Simulation summary

When O adsorbed on monolayer Sc on Hf(0001) is calculated with HSE06 (VASP, free layers: 2, k points: 12, layers: 4), the O chemisorption energy at 1/4 ML is -6.27 eV. When oxygen on +4.5%-strained Pt_ML/Os(0001) is calculated with r²SCAN (VASP, free layers: 3, k points: 12, layers: 6, spin orbit: False), the O chemisorption energy at 1/4 ML is -0.97 eV and the O–surface stretching frequency at 1/4 ML is 421 cm-1. We ran BEEF-vdW (Quantum ESPRESSO, free layers: 2, k points: 12, layers: 10) on oxygen on -1.3%-strained Pd_ML/Ru(0001) and found that its O chemisorption energy at 1/4 ML is -0.48 eV. When oxygen adsorbed on Al(111) strained by -3% is calculated with HSE06 (VASP, free layers: 2, k points: 12, layers: 4), the O chemisorption energy at 1/4 ML is -4.35 eV, the ΔE_ads(O, 1/4 → 1/2 ML) is -4.40 eV and the adsorbate-induced work function change at 1/4 ML is 0.01 eV. We ran RPA (GPAW) on oxygen on a monolayer of Ni on Cu(111) at -1% strain and found that its O chemisorption energy at 1/4 ML is -1.92 eV. When oxygen on a monolayer of Ni on Ni on Co(0001) is calculated with the mean of r²SCAN and BEEF-vdW, the O chemisorption energy at 1/4 ML is -2.51 eV and the energy change ΔE for reversing the order of the top two layers beneath an oxygen adlayer is 0.00 eV per atom. We ran r²SCAN (VASP, free layers: 2, layers: 4) on an O-covered Ir monolayer on Ir/Pd(111) under a strain of +0.6% and found that its O chemisorption energy at 1/4 ML is -1.70 eV. We ran the mean of r²SCAN and BEEF-vdW on oxygen on Ir(111) at +5% strain and found that its O chemisorption energy at 1/4 ML is -2.14 eV, its ΔE_ads(O, 1/4 → 1/2 ML) is -1.46 eV, its oxygen adsorption energy for the coverage step from 1/2 to 1 ML is -1.04 eV, its adsorbate-induced work function change at 1/4 ML is -0.05 eV, its O–surface stretching frequency at 1/4 ML is 387 cm-1 and its energy change ΔE for reversing the order of the top two layers beneath an oxygen adlayer is 0.00 eV per atom. We ran r²SCAN (VASP, four layers) on oxygen adsorbed on Rh(111) strained by +1% and found that its O chemisorption energy at 1/4 ML is -2.13 eV and its ΔE_ads(O, 1/4 → 1/2 ML) is -1.76 eV. We ran the mean of r²SCAN and BEEF-vdW on oxygen adsorbed on Pd(111) strained by -2% and found that its O chemisorption energy at 1/4 ML is -1.26 eV, its ΔE_ads(O, 1/4 → 1/2 ML) is -0.43 eV, its oxygen adsorption energy for the coverage step from 1/2 to 1 ML is 0.93 eV, its adsorbate-induced work function change at 1/4 ML is 0.55 eV, its O–surface stretching frequency at 1/4 ML is 462 cm-1 and its energy change ΔE for reversing the order of the top two layers beneath an oxygen adlayer is 0.00 eV per atom. When oxygen on +3%-strained Rh_ML/Ru(0001) is calculated with r²SCAN (our DFT code, free layers: 2, k points: 12, layers: 4), the O chemisorption energy at 1/4 ML is -2.05 eV and the ΔE_ads(O, 1/4 → 1/2 ML) is -1.55 eV. We ran the mean of r²SCAN and BEEF-vdW on oxygen adsorbed on Sc(0001) strained by +0.7% and found that its O chemisorption energy at 1/4 ML is -6.53 eV, its ΔE_ads(O, 1/4 → 1/2 ML) is -6.48 eV, its oxygen adsorption energy for the coverage step from 1/2 to 1 ML is -6.43 eV, its adsorbate-induced work function change at 1/4 ML is 0.05 eV, its O–surface stretching frequency at 1/4 ML is 282 cm-1 and its energy change ΔE for reversing the order of the top two layers beneath an oxygen adlayer is 0.00 eV per atom. When oxygen on +1%-strained Rh_ML/Au(111) is calculated with the mean of r²SCAN and BEEF-vdW, the O chemisorption energy at 1/4 ML is -3.02 eV, the ΔE_ads(O, 1/4 → 1/2 ML) is -2.33 eV, the oxygen adsorption energy for the coverage step from 1/2 to 1 ML is -2.06 eV, the adsorbate-induced work function change at 1/4 ML is 0.04 eV, the O–surface stretching frequency at 1/4 ML is 290 cm-1 and the energy change ΔE for reversing the order of the top two layers beneath an oxygen adlayer is 0.79 eV per atom. When oxygen on Co(0001) at +3% strain is calculated with r²SCAN (VASP, four layers), the O chemisorption energy at 1/4 ML is -2.88 eV and the adsorbate-induced work function change at 1/4 ML is 0.52 eV. When oxygen on a monolayer of Ti on Pt(111) at +2% strain is calculated with the mean of r²SCAN and BEEF-vdW, the O chemisorption energy at 1/4 ML is -6.63 eV and the energy change ΔE for reversing the order of the top two layers beneath an oxygen adlayer is 1.3 eV per atom. When the O/Rh(1 ML)/Ir/Rh(111) system subjected to +2% strain is calculated with the mean of r²SCAN and BEEF-vdW, the O chemisorption energy at 1/4 ML is -1.99 eV and the energy change ΔE for reversing the order of the top two layers beneath an oxygen adlayer is 0.24 eV per atom. We ran the mean of r²SCAN and BEEF-vdW on oxygen on -3%-strained Re_ML/W(110) and found that its O chemisorption energy at 1/4 ML is -3.25 eV, its ΔE_ads(O, 1/4 → 1/2 ML) is -3.09 eV, its oxygen adsorption energy for the coverage step from 1/2 to 1 ML is -2.47 eV, its adsorbate-induced work function change at 1/4 ML is 0.15 eV, its O–surface stretching frequency at 1/4 ML is 526 cm-1 and its energy change ΔE for reversing the order of the top two layers beneath an oxygen adlayer is -0.11 eV per atom. We ran BEEF-vdW (Quantum ESPRESSO, free layers: 2, k points: 12, layers: 4) on oxygen on a monolayer of Pd on Rh(111) and found that its O chemisorption energy at 1/4 ML is -0.81 eV and its ΔE_ads(O, 1/4 → 1/2 ML) is -0.09 eV. We ran r²SCAN (VASP, k points: 12, layers: 4) on oxygen on +8%-strained Ru_ML/Ir(111) and found that its O chemisorption energy at 1/4 ML is -3.49 eV and its ΔE_ads(O, 1/4 → 1/2 ML) is -2.72 eV. When oxygen on +4%-strained Ir_ML/Pt(111) is calculated with the mean of r²SCAN and BEEF-vdW, the O chemisorption energy at 1/4 ML is -2.63 eV, the adsorbate-induced work function change at 1/4 ML is -0.07 eV and the energy change ΔE for reversing the order of the top two layers beneath an oxygen adlayer is 0.13 eV per atom. When O adsorbed on monolayer Pd on Au(111) is calculated with BEEF-vdW (VASP, free layers: 2, k points: 12, layers: 4), the O chemisorption energy at 1/4 ML is -1.11 eV and the ΔE_ads(O, 1/4 → 1/2 ML) is -0.79 eV. When oxygen on a monolayer of Re on Ru on Re(0001) at +2% strain is calculated with BEEF-vdW (VASP, free layers: 3, k points: 12, layers: 7), the O chemisorption energy at 1/4 ML is -3.49 eV, the ΔE_ads(O, 1/4 → 1/2 ML) is -3.40 eV and the oxygen adsorption energy for the coverage step from 1/2 to 1 ML is -3.00 eV. We ran PET-MAD (a learned potential) on oxygen adsorbed on Ru(0001) strained by -2.5% and found that its O chemisorption energy at 1/4 ML is -3.44 eV, its ΔE_ads(O, 1/4 → 1/2 ML) is -3.29 eV, its oxygen adsorption energy for the coverage step from 1/2 to 1 ML is -2.19 eV and its O–surface stretching frequency at 1/4 ML is 526 cm-1. We ran HSE06 (our DFT code, free layers: 2, k points: 12, layers: 4) on O adsorbed on monolayer Mo on Rh/Ir(111) and found that its O chemisorption energy at 1/4 ML is -4.36 eV, its ΔE_ads(O, 1/4 → 1/2 ML) is -4.35 eV and its adsorbate-induced work function change at 1/4 ML is -0.29 eV. When the O/Cu(1 ML)/Ag/Cu(111) system subjected to +9% strain is calculated with the mean of r²SCAN and BEEF-vdW, the O chemisorption energy at 1/4 ML is -2.12 eV, the ΔE_ads(O, 1/4 → 1/2 ML) is -1.13 eV and the energy change ΔE for reversing the order of the top two layers beneath an oxygen adlayer is 0.65 eV per atom. When O* on the Rh monolayer of Rh/Os/Ru(0001) with +3% applied strain is calculated with r²SCAN (our DFT code, free layers: 2, k points: 12, layers: 4), the O chemisorption energy at 1/4 ML is -1.97 eV and the adsorbate-induced work function change at 1/4 ML is 1.02 eV. We ran HSE06 (VASP, free layers: 2, layers: 4) on O/Sc/Sc/Zr(0001) and found that its O chemisorption energy at 1/4 ML is -6.67 eV, its ΔE_ads(O, 1/4 → 1/2 ML) is -6.64 eV and its adsorbate-induced work function change at 1/4 ML is -0.20 eV. When oxygen on +9.8%-strained Os_ML/Pd(111) is calculated with the mean of r²SCAN and BEEF-vdW, the O chemisorption energy at 1/4 ML is -3.88 eV, the O–surface stretching frequency at 1/4 ML is 457 cm-1 and the energy change ΔE for reversing the order of the top two layers beneath an oxygen adlayer is 0.54 eV per atom. When O adsorbed on monolayer Ru on Pt(111) is calculated with r²SCAN (VASP, four layers), the O chemisorption energy at 1/4 ML is -3.30 eV, the ΔE_ads(O, 1/4 → 1/2 ML) is -2.78 eV and the oxygen adsorption energy for the coverage step from 1/2 to 1 ML is -2.48 eV. We ran r²SCAN (VASP, cutoff ev: 550, free layers: 3, k points: 16, layers: 7) on oxygen adsorbed on Re(0001) strained by +5% and found that its O chemisorption energy at 1/4 ML is -4.07 eV, its ΔE_ads(O, 1/4 → 1/2 ML) is -3.90 eV and its oxygen adsorption energy for the coverage step from 1/2 to 1 ML is -3.37 eV. When oxygen on a monolayer of Tc on Ir on Re(0001) is calculated with r²SCAN (VASP, free layers: 2, layers: 4), the O chemisorption energy at 1/4 ML is -3.97 eV and the adsorbate-induced work function change at 1/4 ML is -0.06 eV. We ran r²SCAN (VASP, free layers: 2, k points: 12, layers: 4) on oxygen on +3%-strained Mo_ML/Pt(111) and found that its O chemisorption energy at 1/4 ML is -4.65 eV and its O–surface stretching frequency at 1/4 ML is 507 cm-1.